Computed values

formula, symmetry, functional, result, experiment
Mg2Sn3O8, "P63mc, hexagonal", r²SCAN, ordinary refractive index 1.932; n (E ∥ c) 1.755, -
stillwellite-type lanthanum borogermanate, "P31, trigonal", r²SCAN, ordinary refractive index 1.848; n (E ∥ c) 1.879, "LaGeBO5 (phase not stated): refractive index = 1.8504 (single crystal, at 404.7 nm, in the basal plane, 296 K, undoped), refractive index = 1.8596 (single crystal, at 589.3 nm, along c, 296 K, undoped)"
Ba2MgSb2, "Cmc21, orthorhombic", r2SCAN and r2SCAN+rVV10, refractive index for light polarized along the a axis 2.993; refractive index for light polarized along the b axis 2.879; n (E ∥ c) 2.955, -
MgCdTe2, "Pm, monoclinic", r2SCAN and r2SCAN+rVV10, "RI for light linearly polarised in the direction θ = 80° (from z), φ = 0° (from x) 2.360; RI for light linearly polarised in the direction θ = 10° (from z), φ = 180° (from x) 2.433; refractive index for light polarized along the b axis 2.506", -
SrAu2F12, P-4m2, r2SCAN and r2SCAN+rVV10, ordinary refractive index 1.570; n (E ∥ c) 1.581, -
AgAlTeSe, Cc, r2SCAN and r2SCAN+rVV10, "RI for light linearly polarised in the direction θ = 20° (from z), φ = 180° (from x) 2.593; refractive index for light polarized along the b axis 2.647; RI for light linearly polarised in the direction θ = 70° (from z), φ = 0° (from x) 2.652", -
Ca4MgAl2Si3O14, "P1, triclinic", r²SCAN, "RI for light linearly polarised in the direction θ = 63° (from z), φ = −97° (from x) 1.666; RI for light linearly polarised in the direction θ = 59° (from z), φ = 11° (from x) 1.670; RI for light linearly polarised in the direction θ = 43° (from z), φ = 141° (from x) 1.673", -
Ga4SnS7, Pc, r²SCAN, "refractive index for light polarized along the b axis 2.285; RI for light linearly polarised in the direction θ = 65° (from z), φ = 180° (from x) 2.387; RI for light linearly polarised in the direction θ = 25° (from z), φ = 0° (from x) 2.396", -